Simulation summary

DFT-LDA predicts that orthorhombic CrN4V2W (#65) has a DOS within ~0.2 eV of E_F of 0.875 states/eV per atom, a spin polarisation near the Fermi level of 5.75 % and a largest local spin magnetic moment μ_spin of 2.121 μB.
HSEsol gives tetragonal Ge2RuZr2 (#127) (-0.5% uniaxial strain parallel to [110]) a DOS within ~0.2 eV of E_F of 0.226 states/eV per atom, an energy difference ΔE with respect to the unstrained lattice of 0.413 meV per atom and an axial stress under uniaxial loading (tensile positive) of -1.529 GPa.
GGA-PBEsol predicts that IrCo5 (C2/m) has a DOS within ~0.2 eV of E_F of 1.395 states/eV per atom, a spin polarisation near the Fermi level of -35.10 % and a largest local spin magnetic moment μ_spin of 1.750 μB.
HSE predicts that AlAuB4 (P6/mmm) (at 9 GPa) has a DOS within ~0.2 eV of E_F of 0.089 states/eV per atom.
SOGGA gives monoclinic AlNb2TaV2 (#12) a DOS within ~0.2 eV of E_F of 0.939 states/eV per atom.
r²SCAN gives FeCo5Ga4 (P4/mmm) (+0.8% biaxial strain in the (100) plane) a DOS within ~0.2 eV of E_F of 0.342 states/eV per atom, a spin polarisation near the Fermi level of 42.02 % and a largest local spin magnetic moment μ_spin of 2.985 μB.
r2SCAN+rVV10 predicts that orthorhombic CoRu5W2 (#38) (remark: doubtful: the average over energy may be far from the value at the Fermi level itself, and can even change the other way) has a DOS within ~0.2 eV of E_F of 0.828 states/eV per atom.
HSEsol+SOC gives tetragonal PPbPt5 (#123) (+2.4% biaxial strain in (110), no Poisson relaxation) a DOS within ~0.2 eV of E_F of 0.297 states/eV per atom.
DFT-LDA predicts that Cd3HgS3Se (P4/mmm) has a DOS within ~0.2 eV of E_F of 0.187 states/eV per atom.
TASK predicts that cubic Ag3CrS4 (#215) has a DOS within ~0.2 eV of E_F of 0.464 states/eV per atom, a spin polarisation near the Fermi level of 63.27 % and a largest local spin magnetic moment μ_spin of 2.204 μB.
GGA-PBEsol predicts that hexagonal Cl3CsHf (#194) (remark: doubtful) has a DOS within ~0.2 eV of E_F of 0.527 states/eV per atom.
r²SCAN predicts that tetragonal CuPd5Ti2 (#139) has a DOS within ~0.2 eV of E_F of 0.692 states/eV per atom, a spin polarisation near the Fermi level of 83.43 % and a largest local spin magnetic moment μ_spin of 0.521 μB.
GGA-PBEsol gives orthorhombic InLiZr4 (#65) a DOS within ~0.2 eV of E_F of 0.792 states/eV per atom, an isotropic shear modulus μ (Hill approximation) of 27.49 GPa, a VRH-averaged elastic modulus E of 73.25 GPa, a Voigt-Reuss-Hill Poisson ratio ν_VRH of 0.332, a longitudinal sound speed in the polycrystalline material of 4.136 km s⁻¹ and a speed of sound (shear waves, polycrystal) of 2.072 km s⁻¹.
mBEEF predicts that hexagonal MnNi5 (#189) has a DOS within ~0.2 eV of E_F of 0.725 states/eV per atom, a spin polarisation near the Fermi level of -59.31 % and a largest local spin magnetic moment μ_spin of 3.608 μB.
v2-sregTM gives rhombohedral CrO3W (#167) a DOS within ~0.2 eV of E_F of 0.668 states/eV per atom, a spin polarisation near the Fermi level of 23.11 % and a largest local spin magnetic moment μ_spin of 3.936 μB.
r2SCAN+D3(BJ)-ATM predicts that rhombohedral InSSc2 (#166) (+3% strain along the [1-100] axis, no transverse cell relaxation) has a DOS within ~0.2 eV of E_F of 0.488 states/eV per atom, a ⟨v_F⟩ of 4.010 10⁵ m/s, an energy difference ΔE with respect to the unstrained lattice of 7.830 meV per atom and an axial stress under uniaxial loading (tensile positive) of 3.890 GPa.
GGA-PBEsol gives tetragonal Ge2La2N2PdPt (#115) (+1.6% uniaxial strain parallel to [110]) a DOS within ~0.2 eV of E_F of 0.394 states/eV per atom, an energy difference ΔE with respect to the unstrained lattice of 1.727 meV per atom and an axial stress under uniaxial loading (tensile positive) of 1.877 GPa.
GGA-PBEsol gives NbVRh6 (P-6m2) (on the lattice of NbVNi6) a DOS within ~0.2 eV of E_F of 0.476 states/eV per atom.
GGA-PBEsol gives Hf6MoSi (Pm-3) a DOS within ~0.2 eV of E_F of 1.565 states/eV per atom.
GGA-PBEsol gives orthorhombic AuInNi (#74) a DOS within ~0.2 eV of E_F of 0.472 states/eV per atom.
vdW-DF-C09 gives rhombohedral Mg4Te5Zn (#166) a DOS within ~0.2 eV of E_F of 0.165 states/eV per atom.
revTPSS gives rhombohedral C6Ge3Pb (#160) a DOS within ~0.2 eV of E_F of 0.113 states/eV per atom.
HSE gives monoclinic HgSnTe4Zn2 (#12) a DOS within ~0.2 eV of E_F of 0.163 states/eV per atom.
r²SCAN gives Ta2WMo6 (C2/m) (-2% uniaxial strain along [001]) a DOS within ~0.2 eV of E_F of 0.471 states/eV per atom, an energy difference ΔE with respect to the unstrained lattice of 6.527 meV per atom and an axial stress under uniaxial loading (tensile positive) of -6.368 GPa.